Relaxed structures from a DFT study of Mo substituting for Al at the coincidence interface of NiAl(110) with N-terminated wurtzite AlN(000-1)

They can include metastable forms and reference structures, such as a clean host or a free molecule. Learned potentials proposed many of the starting structures, and made any amorphous part.

A periodic cell (Al97MoN44Ni54), relaxed in r2SCAN with the first 38 atoms held:
196
Lattice="0 8.0993 0 -11.4542 0 0 0.2327 -0.3445 24.4566" pbc="T T T"
N -10.831 3.317 20.547
N -6.683 7.758 20.545
N -9.78 0.406 20.621
N -1.451 1.138 20.65
N -4.585 1.871 20.622
N -7.696 2.583 20.568
N -2.509 4.079 20.589
N -5.62 4.825 20.615
N -8.712 5.543 20.612
N -0.382 6.274 20.596
N -3.549 7.023 20.559
Al -2.155 5.847 21.09
Al -3.206 0.655 21.216
Al -6.334 1.389 21.159
Al -9.443 2.183 21.192
Al -1.115 2.923 21.241
Al -10.458 5.036 21.162
Al -5.301 6.611 21.161
Al -0.059 -0.08 21.291
Al -4.247 3.633 21.283
Al -7.349 4.309 21.256
Al -8.4 7.311 21.261
Ni -6.362 7.704 23.45
Ni -9.267 3.592 23.529
Ni -3.523 7.71 23.565
Al -10.706 1.596 23.739
Al -7.821 1.606 23.709
Al -4.938 1.633 23.685
Al -2.098 1.623 23.724
Ni -6.432 3.643 23.675
Ni -0.684 3.629 23.657
Ni -3.584 3.658 23.727
Al -7.819 5.661 23.746
Ni -9.199 7.661 23.707
Ni -0.631 7.693 23.741
Al -10.674 5.668 23.791
Al -4.978 5.652 23.759
Al -2.094 5.662 23.805
Al -10.909 3.975 1.223
Al -8.07 3.975 1.225
Al -8.018 8.031 1.223
Al -5.204 8.044 1.181
Al -2.356 8.039 1.234
Ni -9.474 1.931 1.265
Ni -6.615 1.979 1.267
Ni -3.775 1.98 1.294
Ni -0.912 1.953 1.294
Al -5.205 3.988 1.266
Al -2.332 3.989 1.257
Ni -9.457 6.007 1.324
Ni -6.628 5.994 1.331
Ni -3.79 6.016 1.297
Ni -0.888 6.013 1.299
Al -10.904 8.029 1.267
Ni -6.601 8.038 3.247
Al -10.933 1.96 3.276
Al -8.05 1.958 3.272
Al -5.174 1.961 3.28
Al -2.338 1.961 3.296
Ni -9.493 3.981 3.251
Ni -6.616 3.989 3.304
Ni -3.751 3.99 3.321
Ni -0.908 3.983 3.276
Al -10.926 6.005 3.311
Al -8.054 6.01 3.323
Al -5.184 6.012 3.319
Al -2.328 6.01 3.309
Ni -9.483 8.036 3.292
Ni -3.765 8.032 3.256
Ni -0.917 8.034 3.277
Ni -9.517 1.945 5.249
Ni -6.579 1.959 5.243
Al -10.941 -0.067 5.296
Al -5.169 -0.069 5.305
Al -2.337 -0.066 5.323
Ni -3.74 1.972 5.328
Ni -0.93 1.957 5.31
Al -10.94 3.985 5.301
Al -8.07 3.986 5.279
Al -5.178 3.987 5.334
Ni -9.519 6.016 5.344
Ni -6.604 5.987 5.334
Ni -3.735 6.001 5.343
Al -8.038 8.024 5.281
Al -2.314 3.989 5.365
Ni -0.906 6.016 5.355
Al -8.029 1.957 7.166
Ni -9.517 -0.073 7.281
Ni -6.591 -0.086 7.303
Ni -0.887 -0.063 7.337
Al -10.956 1.989 7.294
Al -5.193 1.975 7.326
Ni -9.479 3.964 7.265
Ni -6.661 4.013 7.32
Al -8.069 6.024 7.319
Ni -3.737 -0.051 7.363
Al -2.336 1.969 7.418
Ni -3.772 4.007 7.398
Ni -0.892 3.984 7.416
Al -10.905 5.961 7.414
Al -5.18 6.025 7.369
Al -2.31 6.013 7.415
Ni -9.422 1.952 9.069
Al -8.043 0.077 9.248
Ni -6.751 2.085 9.207
Al -10.827 -0.039 9.366
Al -5.257 -0.023 9.361
Al -2.24 -0.029 9.367
Al -2.357 3.949 9.402
Ni -10.76 3.969 9.395
Al -8.238 4.018 9.391
Al -5.321 4.061 9.365
Ni -6.713 6.113 9.378
Ni -9.423 6.154 9.427
Ni -0.738 1.949 9.475
Ni -3.949 1.989 9.497
Ni -3.752 6.035 9.463
Ni -0.798 5.975 9.478
Ni -3.688 -0.036 11.188
Al -10.27 2.231 11.182
Ni -0.858 3.721 11.219
Ni -0.68 0.043 11.318
Al -5.768 1.94 11.296
Ni -4.011 3.811 11.324
Ni -6.832 4.367 11.271
Al -10.686 5.465 11.292
Al -8.062 6.514 11.316
Mo -2.366 1.932 11.45
Al -2.241 5.953 11.391
Al -5.205 6.14 11.359
N -9.544 2.163 12.972
N -8.354 7.259 13.044
N -6.269 1.456 13.073
N -0.092 -0.057 13.195
N -3.173 0.742 13.153
N -1.193 2.908 13.163
N -7.375 4.377 13.184
N -10.497 5.177 13.175
N -5.28 6.568 13.219
N -4.229 3.659 13.287
N -2.165 5.88 13.276
Al -9.784 0.378 13.602
Al -7.744 2.615 13.582
Al -10.87 3.385 13.685
Al -6.637 7.795 13.673
Al -1.396 1.117 13.813
Al -4.558 1.91 13.789
Al -2.514 4.125 13.79
Al -5.639 4.798 13.774
Al -8.732 5.536 13.773
Al -0.424 6.332 13.8
Al -3.54 7.072 13.758
N -9.77 0.386 15.543
N -7.719 2.589 15.54
N -10.827 3.342 15.591
N -8.742 5.548 15.644
N -6.669 7.772 15.586
N -1.447 1.135 15.676
N -4.576 1.865 15.664
N -2.488 4.086 15.685
N -5.625 4.809 15.667
N -0.405 6.287 15.684
N -3.54 7.046 15.66
Al -0.047 -0.05 16.223
Al -6.341 1.424 16.187
Al -9.444 2.137 16.161
Al -1.113 2.899 16.231
Al -4.243 3.633 16.235
Al -7.371 4.338 16.195
Al -10.482 5.093 16.223
Al -2.159 5.848 16.24
Al -5.297 6.578 16.201
Al -8.408 7.315 16.19
Al -3.198 0.693 16.254
N -0.068 -0.023 18.122
N -3.199 0.72 18.141
N -6.332 1.444 18.089
N -9.45 2.163 18.069
N -1.12 2.911 18.117
N -4.253 3.652 18.126
N -7.372 4.373 18.099
N -10.479 5.113 18.116
N -2.159 5.867 18.137
N -5.3 6.598 18.1
N -8.422 7.331 18.089
Al -9.783 0.421 18.715
Al -1.448 1.16 18.736
Al -4.589 1.901 18.71
Al -7.712 2.621 18.672
Al -10.826 3.349 18.669
Al -2.506 4.095 18.696
Al -5.631 4.837 18.703
Al -8.73 5.571 18.7
Al -0.396 6.313 18.692
Al -3.554 7.055 18.671
Al -6.68 7.785 18.659

A periodic cell (Al97MoN44Ni54), relaxed in r2SCAN with the first 38 atoms held:
196
Lattice="0 8.0993 0 -11.4542 0 0 0.2327 -0.3445 24.4566" pbc="T T T"
N -10.831 3.317 20.547
N -6.683 7.758 20.545
N -9.78 0.406 20.621
N -1.451 1.138 20.65
N -4.585 1.871 20.622
N -7.696 2.583 20.568
N -2.509 4.079 20.589
N -5.62 4.825 20.615
N -8.712 5.543 20.612
N -0.382 6.274 20.596
N -3.549 7.023 20.559
Al -2.155 5.847 21.09
Al -3.206 0.655 21.216
Al -6.334 1.389 21.159
Al -9.443 2.183 21.192
Al -1.115 2.923 21.241
Al -10.458 5.036 21.162
Al -5.301 6.611 21.161
Al -0.059 -0.08 21.291
Al -4.247 3.633 21.283
Al -7.349 4.309 21.256
Al -8.4 7.311 21.261
Ni -6.362 7.704 23.45
Ni -9.267 3.592 23.529
Ni -3.523 7.71 23.565
Al -10.706 1.596 23.739
Al -7.821 1.606 23.709
Al -4.938 1.633 23.685
Al -2.098 1.623 23.724
Ni -6.432 3.643 23.675
Ni -0.684 3.629 23.657
Ni -3.584 3.658 23.727
Al -7.819 5.661 23.746
Ni -9.199 7.661 23.707
Ni -0.631 7.693 23.741
Al -10.674 5.668 23.791
Al -4.978 5.652 23.759
Al -2.094 5.662 23.805
Al -10.913 3.969 1.223
Al -8.074 3.969 1.227
Al -8.021 8.024 1.222
Al -5.21 8.037 1.179
Al -2.363 8.032 1.23
Ni -9.476 1.926 1.264
Ni -0.918 1.944 1.291
Ni -6.619 1.971 1.263
Ni -3.784 1.974 1.291
Al -5.21 3.982 1.268
Al -2.338 3.982 1.255
Ni -9.459 5.999 1.324
Ni -6.631 5.988 1.334
Ni -3.796 6.013 1.299
Ni -0.895 6.005 1.302
Al -10.907 8.021 1.264
Ni -6.612 8.018 3.249
Al -10.94 1.945 3.266
Al -8.058 1.942 3.267
Al -5.187 1.943 3.276
Al -2.347 1.944 3.287
Ni -9.501 3.965 3.257
Ni -6.622 3.971 3.311
Ni -3.761 3.969 3.324
Ni -0.92 3.963 3.276
Al -10.935 5.987 3.307
Al -8.061 5.99 3.325
Al -5.19 5.993 3.324
Al -2.34 5.992 3.313
Ni -9.489 8.018 3.283
Ni -3.776 8.018 3.251
Ni -0.923 8.017 3.266
Ni -9.533 1.922 5.239
Ni -6.596 1.925 5.238
Ni -3.75 1.938 5.309
Ni -0.94 1.931 5.286
Al -10.958 3.961 5.299
Al -8.086 3.962 5.282
Al -5.187 3.959 5.344
Ni -9.538 5.987 5.342
Ni -6.611 5.967 5.345
Al -10.955 8.009 5.279
Al -8.054 7.996 5.278
Al -5.177 8.001 5.305
Al -2.351 8.007 5.314
Al -2.327 3.963 5.371
Ni -3.748 5.971 5.356
Ni -0.918 5.998 5.351
Al -8.064 1.921 7.163
Ni -0.901 -0.083 7.317
Al -5.197 1.946 7.317
Al -10.975 1.959 7.282
Ni -9.515 3.937 7.272
Ni -6.686 3.963 7.315
Al -8.089 5.992 7.327
Ni -9.555 7.992 7.261
Ni -6.602 7.991 7.282
Ni -3.749 -0.083 7.362
Al -2.348 1.938 7.393
Ni -0.898 3.948 7.423
Ni -3.782 3.971 7.423
Al -10.931 5.928 7.41
Al -5.201 5.983 7.406
Al -2.315 5.977 7.418
Ni -9.463 1.904 9.076
Al -8.082 0.028 9.217
Ni -6.763 2.018 9.169
Al -10.853 -0.071 9.354
Al -5.266 -0.065 9.351
Al -2.23 -0.098 9.368
Ni -3.885 1.93 9.448
Ni -0.813 1.886 9.398
Ni -10.808 3.899 9.415
Al -2.336 3.923 9.415
Al -8.273 3.97 9.395
Ni -9.48 6.101 9.416
Ni -6.771 6.092 9.433
Mo -5.376 4.008 9.457
Ni -0.79 5.943 9.502
Ni -3.722 6.006 9.495
Ni -3.685 -0.083 11.186
Al -10.331 2.176 11.211
Ni -0.668 -0.005 11.294
Al -5.736 1.904 11.273
Ni -0.926 3.579 11.292
Ni -3.939 3.818 11.317
Ni -6.924 4.443 11.316
Al -10.714 5.335 11.305
Al -8.146 6.564 11.319
Al -2.222 5.895 11.417
Al -5.207 6.143 11.361
Al -2.447 1.852 11.461
N -9.527 2.168 12.982
N -3.154 0.772 13.097
N -6.254 1.47 13.054
N -8.355 7.28 13.057
N -0.086 -0.035 13.187
N -1.149 2.925 13.218
N -7.358 4.387 13.22
N -10.481 5.178 13.184
N -5.264 6.58 13.208
N -4.199 3.675 13.298
N -2.148 5.889 13.296
Al -9.782 0.393 13.618
Al -7.734 2.62 13.591
Al -10.846 3.39 13.711
Al -3.518 7.097 13.745
Al -6.627 7.807 13.667
Al -1.387 1.147 13.799
Al -4.538 1.929 13.78
Al -2.485 4.125 13.802
Al -5.611 4.807 13.789
Al -8.72 5.548 13.78
Al -0.405 6.35 13.797
N -7.704 2.593 15.546
N -9.762 0.395 15.554
N -10.804 3.35 15.616
N -3.529 7.061 15.65
N -6.657 7.781 15.58
N -1.441 1.142 15.67
N -4.564 1.871 15.656
N -2.474 4.096 15.701
N -5.611 4.82 15.675
N -8.732 5.559 15.651
N -0.39 6.298 15.684
Al -0.042 -0.039 16.223
Al -6.326 1.43 16.187
Al -9.43 2.144 16.172
Al -1.099 2.906 16.23
Al -4.228 3.64 16.233
Al -7.359 4.348 16.195
Al -10.471 5.104 16.231
Al -2.148 5.86 16.235
Al -5.284 6.59 16.2
Al -8.397 7.325 16.192
Al -3.186 0.703 16.255
N -0.063 -0.016 18.124
N -3.194 0.725 18.142
N -6.323 1.448 18.089
N -9.44 2.167 18.077
N -1.113 2.914 18.12
N -4.247 3.655 18.127
N -7.365 4.378 18.101
N -10.473 5.121 18.124
N -2.154 5.875 18.136
N -5.293 6.605 18.099
N -8.414 7.337 18.092
Al -9.777 0.424 18.715
Al -1.442 1.165 18.735
Al -4.583 1.905 18.71
Al -7.704 2.625 18.672
Al -10.82 3.354 18.668
Al -2.5 4.1 18.691
Al -5.624 4.841 18.7
Al -8.723 5.576 18.7
Al -0.392 6.319 18.692
Al -3.547 7.06 18.671
Al -6.673 7.789 18.659

A periodic cell (Al97MoN44Ni54), relaxed in r2SCAN with the first 38 atoms held:
196
Lattice="0 8.0993 0 -11.4542 0 0 0.2327 -0.3445 24.4566" pbc="T T T"
N -10.831 3.317 20.547
N -6.683 7.758 20.545
N -9.78 0.406 20.621
N -1.451 1.138 20.65
N -4.585 1.871 20.622
N -7.696 2.583 20.568
N -2.509 4.079 20.589
N -5.62 4.825 20.615
N -8.712 5.543 20.612
N -0.382 6.274 20.596
N -3.549 7.023 20.559
Al -2.155 5.847 21.09
Al -3.206 0.655 21.216
Al -6.334 1.389 21.159
Al -9.443 2.183 21.192
Al -1.115 2.923 21.241
Al -10.458 5.036 21.162
Al -5.301 6.611 21.161
Al -0.059 -0.08 21.291
Al -4.247 3.633 21.283
Al -7.349 4.309 21.256
Al -8.4 7.311 21.261
Ni -6.362 7.704 23.45
Ni -9.267 3.592 23.529
Ni -3.523 7.71 23.565
Al -10.706 1.596 23.739
Al -7.821 1.606 23.709
Al -4.938 1.633 23.685
Al -2.098 1.623 23.724
Ni -6.432 3.643 23.675
Ni -0.684 3.629 23.657
Ni -3.584 3.658 23.727
Al -7.819 5.661 23.746
Ni -9.199 7.661 23.707
Ni -0.631 7.693 23.741
Al -10.674 5.668 23.791
Al -4.978 5.652 23.759
Al -2.094 5.662 23.805
Al -10.909 3.971 1.223
Al -8.073 3.972 1.226
Al -8.019 8.028 1.225
Al -5.203 8.041 1.184
Al -2.355 8.036 1.235
Ni -9.477 1.927 1.268
Ni -0.909 1.948 1.295
Ni -6.618 1.975 1.267
Ni -3.773 1.978 1.296
Al -5.207 3.985 1.265
Al -2.329 3.985 1.256
Ni -9.459 6.001 1.325
Ni -6.631 5.991 1.334
Ni -3.787 6.014 1.3
Ni -0.887 6.006 1.299
Al -10.906 8.024 1.27
Al -8.054 1.95 3.273
Al -10.936 1.954 3.278
Al -5.177 1.954 3.274
Al -2.33 1.955 3.299
Ni -9.498 3.973 3.26
Ni -6.622 3.982 3.302
Ni -3.75 3.979 3.314
Ni -0.904 3.977 3.28
Al -10.928 6 3.314
Al -8.058 6.004 3.326
Al -5.182 6.006 3.314
Al -2.327 6.004 3.313
Ni -9.486 8.027 3.294
Ni -6.605 8.031 3.254
Ni -3.758 8.031 3.262
Ni -0.919 8.027 3.286
Ni -9.527 1.947 5.249
Ni -6.582 1.946 5.235
Al -10.946 -0.071 5.304
Al -2.328 -0.074 5.346
Ni -3.74 1.958 5.31
Ni -0.92 1.959 5.325
Al -10.943 3.981 5.321
Al -8.071 3.978 5.283
Al -5.176 3.975 5.322
Ni -9.527 6.007 5.346
Ni -6.599 5.978 5.331
Ni -3.74 5.989 5.338
Al -8.043 8.015 5.287
Al -5.165 8.018 5.302
Al -2.318 3.981 5.358
Ni -0.905 6.012 5.362
Al -8.034 1.947 7.164
Ni -9.533 -0.069 7.279
Ni -6.58 -0.1 7.297
Al -10.956 1.984 7.344
Al -5.187 1.953 7.308
Ni -9.472 3.957 7.276
Ni -6.639 3.992 7.306
Al -8.065 6.008 7.316
Ni -3.749 -0.065 7.377
Ni -0.848 -0.076 7.394
Al -2.343 1.943 7.401
Ni -3.784 3.976 7.39
Ni -0.919 3.968 7.41
Al -10.914 5.946 7.445
Al -5.181 6.009 7.368
Al -2.324 5.994 7.408
Ni -9.39 1.904 9.099
Al -8.013 0.038 9.232
Ni -6.718 2.055 9.179
Al -2.271 -0.102 9.371
Al -5.253 -0.036 9.368
Ni -10.789 3.904 9.408
Al -2.396 3.93 9.408
Al -8.211 3.978 9.376
Al -5.316 4.031 9.362
Ni -9.406 6.092 9.44
Ni -6.696 6.085 9.388
Mo -10.825 -0.072 9.506
Ni -0.873 1.9 9.452
Ni -3.915 1.959 9.455
Ni -0.86 5.882 9.513
Ni -3.781 6.017 9.474
Ni -3.686 -0.078 11.22
Al -10.283 2.202 11.2
Ni -0.741 -0.133 11.348
Al -5.771 1.966 11.286
Ni -0.932 3.615 11.261
Ni -4.014 3.847 11.317
Ni -6.852 4.367 11.277
Al -10.741 5.398 11.29
Al -8.087 6.53 11.313
Al -2.292 5.863 11.418
Al -5.222 6.121 11.359
Al -2.501 1.913 11.488
N -9.541 2.165 12.984
N -8.36 7.261 13.044
N -3.162 0.769 13.1
N -6.268 1.459 13.062
N -0.108 -0.044 13.204
N -1.181 2.911 13.177
N -7.371 4.379 13.19
N -10.5 5.174 13.17
N -5.276 6.581 13.206
N -4.226 3.662 13.285
N -2.166 5.877 13.299
Al -9.791 0.381 13.603
Al -7.743 2.617 13.585
Al -10.87 3.386 13.694
Al -3.532 7.089 13.747
Al -6.641 7.8 13.666
Al -1.405 1.146 13.805
Al -4.56 1.917 13.783
Al -2.509 4.115 13.796
Al -5.632 4.802 13.774
Al -8.735 5.535 13.769
Al -0.423 6.334 13.801
N -9.772 0.387 15.543
N -7.716 2.59 15.542
N -10.823 3.344 15.601
N -8.743 5.549 15.641
N -6.67 7.775 15.58
N -1.452 1.14 15.671
N -4.575 1.865 15.657
N -2.489 4.086 15.693
N -5.623 4.815 15.666
N -0.403 6.289 15.685
N -3.54 7.056 15.65
Al -0.051 -0.046 16.219
Al -6.339 1.425 16.185
Al -9.443 2.138 16.162
Al -1.112 2.902 16.233
Al -4.243 3.635 16.232
Al -7.369 4.342 16.192
Al -10.481 5.095 16.227
Al -2.16 5.852 16.233
Al -5.296 6.584 16.197
Al -8.409 7.317 16.188
Al -3.197 0.697 16.257
N -0.069 -0.02 18.121
N -3.2 0.722 18.143
N -6.33 1.445 18.087
N -9.448 2.164 18.07
N -1.12 2.912 18.12
N -4.254 3.652 18.125
N -7.371 4.375 18.098
N -10.478 5.116 18.119
N -2.161 5.87 18.134
N -5.299 6.601 18.097
N -8.421 7.333 18.088
Al -9.783 0.421 18.714
Al -1.447 1.162 18.736
Al -4.59 1.902 18.711
Al -7.711 2.622 18.671
Al -10.825 3.35 18.668
Al -2.506 4.097 18.693
Al -5.63 4.839 18.701
Al -8.729 5.573 18.7
Al -0.398 6.315 18.69
Al -3.553 7.056 18.671
Al -6.68 7.786 18.658

A periodic cell (Al97MoN44Ni54), relaxed in r2SCAN with the first 38 atoms held:
196
Lattice="0 8.0993 0 -11.4542 0 0 0.2327 -0.3445 24.4566" pbc="T T T"
N -10.831 3.317 20.547
N -6.683 7.758 20.545
N -9.78 0.406 20.621
N -1.451 1.138 20.65
N -4.585 1.871 20.622
N -7.696 2.583 20.568
N -2.509 4.079 20.589
N -5.62 4.825 20.615
N -8.712 5.543 20.612
N -0.382 6.274 20.596
N -3.549 7.023 20.559
Al -2.155 5.847 21.09
Al -3.206 0.655 21.216
Al -6.334 1.389 21.159
Al -9.443 2.183 21.192
Al -1.115 2.923 21.241
Al -10.458 5.036 21.162
Al -5.301 6.611 21.161
Al -0.059 -0.08 21.291
Al -4.247 3.633 21.283
Al -7.349 4.309 21.256
Al -8.4 7.311 21.261
Ni -6.362 7.704 23.45
Ni -9.267 3.592 23.529
Ni -3.523 7.71 23.565
Al -10.706 1.596 23.739
Al -7.821 1.606 23.709
Al -4.938 1.633 23.685
Al -2.098 1.623 23.724
Ni -6.432 3.643 23.675
Ni -0.684 3.629 23.657
Ni -3.584 3.658 23.727
Al -7.819 5.661 23.746
Ni -9.199 7.661 23.707
Ni -0.631 7.693 23.741
Al -10.674 5.668 23.791
Al -4.978 5.652 23.759
Al -2.094 5.662 23.805
Al -10.911 3.972 1.222
Al -8.073 3.973 1.227
Al -8.022 8.029 1.221
Al -5.21 8.042 1.18
Al -2.362 8.038 1.232
Ni -9.477 1.929 1.268
Ni -0.917 1.949 1.296
Ni -6.619 1.976 1.266
Ni -3.782 1.979 1.294
Al -5.212 3.986 1.267
Al -2.338 3.986 1.255
Ni -9.46 6.003 1.323
Ni -6.633 5.992 1.333
Ni -3.796 6.016 1.297
Ni -0.894 6.011 1.298
Al -10.908 8.027 1.267
Ni -6.613 8.033 3.246
Al -10.939 1.955 3.275
Al -8.057 1.955 3.272
Al -5.188 1.957 3.282
Al -2.349 1.956 3.294
Ni -9.497 3.976 3.257
Ni -6.625 3.984 3.313
Ni -3.768 3.984 3.32
Ni -0.915 3.976 3.266
Al -10.932 6.001 3.305
Al -8.06 6.004 3.324
Al -5.194 6.007 3.321
Al -2.342 6.006 3.306
Ni -9.485 8.03 3.286
Ni -3.779 8.031 3.252
Ni -0.926 8.028 3.278
Ni -6.598 1.955 5.246
Al -10.952 -0.069 5.29
Al -2.354 -0.071 5.323
Ni -9.523 1.943 5.25
Ni -0.941 1.946 5.304
Ni -3.76 1.961 5.326
Al -10.944 3.981 5.289
Al -8.085 3.982 5.296
Al -5.192 3.982 5.348
Al -2.333 3.983 5.343
Ni -9.528 6.015 5.337
Ni -6.618 5.982 5.343
Ni -3.754 5.995 5.345
Ni -0.918 6.02 5.337
Al -8.048 8.022 5.283
Al -5.186 8.024 5.304
Al -8.055 1.959 7.182
Ni -9.531 -0.073 7.268
Ni -6.611 -0.095 7.306
Ni -0.902 -0.061 7.323
Al -10.974 1.986 7.3
Al -5.216 1.972 7.33
Ni -9.515 3.968 7.297
Ni -6.684 4.01 7.338
Ni -0.911 3.98 7.341
Al -8.095 6.012 7.325
Ni -3.761 -0.055 7.355
Al -2.349 1.955 7.42
Ni -3.757 3.995 7.407
Al -10.935 5.96 7.398
Al -5.192 6.011 7.383
Al -2.318 6.006 7.417
Ni -9.455 1.931 9.098
Al -8.07 0.042 9.245
Ni -6.773 2.054 9.209
Al -10.813 -0.064 9.364
Al -2.268 -0.07 9.372
Al -5.28 -0.045 9.365
Ni -0.784 1.858 9.441
Ni -10.894 3.917 9.395
Al -8.26 3.99 9.403
Al -5.318 4.039 9.373
Ni -9.48 6.088 9.415
Ni -6.749 6.089 9.38
Ni -3.96 1.979 9.473
Mo -2.271 3.906 9.482
Ni -3.736 6.012 9.489
Ni -0.792 6.026 9.484
Ni -3.725 -0.115 11.206
Al -10.281 2.2 11.226
Ni -0.662 -0.035 11.297
Al -5.772 1.969 11.293
Ni -3.98 3.829 11.317
Ni -6.855 4.346 11.28
Al -10.738 5.323 11.293
Al -5.236 6.09 11.342
Al -8.111 6.482 11.305
Al -2.511 1.816 11.439
Ni -0.894 3.465 11.382
Al -2.237 5.906 11.413
N -9.511 2.156 13
N -8.348 7.253 13.031
N -3.154 0.768 13.09
N -6.25 1.458 13.067
N -0.086 -0.041 13.182
N -7.358 4.376 13.195
N -10.483 5.171 13.176
N -5.261 6.575 13.189
N -1.137 2.926 13.293
N -4.212 3.667 13.286
N -2.148 5.88 13.289
Al -9.775 0.376 13.609
Al -7.725 2.612 13.595
Al -10.834 3.383 13.728
Al -3.519 7.088 13.741
Al -6.629 7.795 13.655
Al -1.385 1.144 13.801
Al -4.542 1.921 13.783
Al -2.491 4.12 13.811
Al -5.617 4.801 13.777
Al -8.721 5.536 13.774
Al -0.405 6.342 13.795
N -9.758 0.385 15.549
N -7.7 2.589 15.549
N -10.793 3.346 15.631
N -8.729 5.551 15.645
N -3.531 7.057 15.645
N -6.657 7.773 15.573
N -1.441 1.13 15.675
N -4.561 1.867 15.658
N -2.484 4.094 15.706
N -5.614 4.818 15.668
N -0.39 6.289 15.683
Al -0.04 -0.047 16.222
Al -6.324 1.423 16.183
Al -9.425 2.135 16.174
Al -1.099 2.9 16.222
Al -4.234 3.637 16.237
Al -7.359 4.342 16.196
Al -10.468 5.099 16.235
Al -2.149 5.856 16.236
Al -5.285 6.585 16.197
Al -8.395 7.317 16.189
Al -3.185 0.697 16.256
N -0.061 -0.02 18.123
N -3.194 0.722 18.143
N -6.322 1.443 18.087
N -9.438 2.161 18.079
N -1.114 2.912 18.116
N -4.25 3.653 18.129
N -7.365 4.375 18.101
N -10.472 5.119 18.126
N -2.154 5.873 18.137
N -5.292 6.601 18.097
N -8.412 7.332 18.089
Al -9.776 0.42 18.715
Al -1.441 1.163 18.733
Al -4.583 1.902 18.71
Al -7.703 2.621 18.672
Al -10.82 3.35 18.665
Al -2.5 4.097 18.689
Al -5.625 4.839 18.702
Al -8.723 5.573 18.701
Al -0.392 6.317 18.692
Al -3.547 7.057 18.671
Al -6.673 7.786 18.658
